Simulation summary

Ti5ZnAl4 [P4/mmm, tetragonal], neutral vacant zinc site, supercell of 40 atoms by r2SCAN → average DOS within approximately ±0.4 eV of the Fermi level 0.855 states/eV per atom
(110)-oriented ScIrCoSn surface [F-43m, cubic], 8.9 Å slab by r2SCAN → E_surf 1.6 J/m2
(001)-oriented Rb4OBr2 surface [I4/mmm, tetragonal], 8.5 Å slab by PBEsol → E_vac − E_VBM 2.5 eV
Sr2CuAgZn [Cm, monoclinic] by HSE06 → compression modulus 29 GPa
La6In2N, (111)-oriented film, ~12 Å thick, indexed on the ordered crystal's axes, outermost In replaced by Fe by PBEsol → WF 3.1 eV
Ta2W3 [R-3m, rhombohedral] by r2SCAN+SOC → average DOS within approximately ±0.4 eV of the Fermi level 0.486 states/eV per atom
ScZrP2 [R-3m, rhombohedral], hafnium atom occupying a zirconium lattice site, substitution level 1/7 by r2SCAN+SOC → average DOS within approximately ±0.4 eV of the Fermi level 0.350 states/eV per atom
(010)-oriented MoRuNi surface [P21/m, monoclinic], 4.2 Å slab by r2SCAN → E_surf 2.5 J/m2
β2-Na2ThF6, neutral interstitial hydrogen, supercell of 27 atoms by r2SCAN → total spin moment per cell 1 μB, largest on-site spin moment 0.344 μB
CsAlSe2 [C2/c, monoclinic] by HSEsol → theoretical band gap 3.6 eV
Mg3YCu3, (0001)-oriented film, approximately 9 Å thick, indexed in the unit cell of the ordered structure by PBEsol → unit-cell parameter a 8.217 Å, mean nearest-neighbour (NN) spacing 2.590 Å, distance between the outermost atomic planes 7.103 Å
(101)-oriented HfTi2Si2 surface [P4/mbm, tetragonal], 10.5 Å slab by r2SCAN → mean nearest-neighbour (NN) spacing 2.543 Å, film thickness (nucleus to nucleus) 9.751 Å, shortest interatomic distance 2.400 Å
(110)-oriented Ag2CuIn4 surface [C2/m, monoclinic], 12.2 Å slab by r2SCAN → E_surf 0.8 J/m2
AuBi2Te [R-3m, rhombohedral], neutral gold on the bismuth site, supercell of 28 atoms by PBEsol (remark: doubtful: it relaxed to a cell whose proportions differ from the given one's by over 8%) → average DOS within approximately ±0.4 eV of the Fermi level 0.523 states/eV per atom
V6SiC3 [P21/m, monoclinic], neutral vacant vanadium site (site 3 of 6), 40-atom cell, chemical potentials of the pure elements by PBEsol → formation energy 2.4 eV
UFe2P2 [I4/mmm], Mn substituting for Fe, 1 in 10 by PBEsol → substitution energy 0.0 eV
(001)-oriented rock-salt yttrium antimonide surface, 18.4 Å slab by r2SCAN → WF 4.1 eV
Gd5Se2O10Br3 [C2/m, monoclinic], indium atom occupying a selenium lattice site, substitution level 1/4 by PBEsol → largest on-site spin moment 6.856 μB
W2Al, (11-20) film, about 13 Å thick ({110} on the underlying cubic axes) by r2SCAN → WF 4.9 eV
La4As2SbBi [P2/m, monoclinic], lutetium atom occupying a lanthanum lattice site (next to 3 As, 2 Bi and 1 Sb), substitution level 1/16 by PBEsol → average DOS within approximately ±0.4 eV of the Fermi level 0.232 states/eV per atom
Sn2GeSi9 [Pmm2, orthorhombic], phosphorus atom occupying a silicon lattice site (site 4 of 9), substitution level 1/36 by LAK (remark: doubtful: it includes the strain energy of another functional's geometry) → substitution energy 0.5 eV
NiAu5Cu6 [Cmmm] by PBEsol → average DOS within approximately ±0.4 eV of the Fermi level 0.330 states/eV per atom, isotropic shear modulus μ (Hill approximation) 51.61 GPa, Young's modulus (Voigt–Reuss–Hill average) 141.1 GPa, νH 0.366, aggregate compressional wave velocity VP 4.120 km s⁻¹, transverse elastic wave velocity in the polycrystal 1.891 km s⁻¹
TiMo3Te8 [Cm], neutral Ti-on-Mo antisite (site 2 of 2), 24-atom cell, from the pure elements by HSE06 (remark: doubtful: it includes the strain energy of another functional's geometry) → formation energy -1.1 eV
Mg2SiGeO6 [Cm, monoclinic] by PBEsol → Debye temperature from elastic constants 500.4 K
HfZr4Zn5 [P4/mmm], (110) surface, 4.6 Å film by HSE06 → theoretical band gap 0.0 eV
(001)-oriented TiGa2 surface [I41/amd, tetragonal], 12.1 Å slab by vdW-DF-cx → average DOS within approximately ±0.2 eV of the Fermi level 0.420 states/eV per atom
BeTlCl3 [C2/m, monoclinic] by PET-OMat-S (machine-learned potential) → wavenumber of the lowest-lying optical phonon at the Brillouin zone centre (negative if imaginary) 22.63 cm-1
(100)-oriented Ti3B4 surface [Immm, orthorhombic], 6.0 Å slab by MS-PBEl → WF 3.9 eV
Ca2MgO3 [Immm], (001) surface, 4.9 Å film by evGW0@r2SCAN (remark: doubtful) → theoretical direct band gap 3.748 eV
Al5AsSb4 [Imm2], (100) surface, 8.6 Å film by r2SCAN → E_vac − E_CBM 4.1 eV
InRhF6 [C2/m, monoclinic], 2D sheet, 1 ML by optB88-vdW → theoretical direct band gap 1.692 eV
(100)-oriented Fe3Ni2 surface [Pmna, orthorhombic], 4.0 Å slab by PBEsol+SOC → WF 4.9 eV